First-principles data

## bare W(110), H2O adsorbed on a full inhibitor layer of pyrrole (bound by pyrrole → C4H4N* + ½ H2; 4.7 per nm²), 1.48 nm² cell
r2SCAN+rVV10 results
d(H_ads–C_surf), shortest: 1.94 angstrom
net molecular charge in the adsorbed state (Bader partitioning): -0.05 e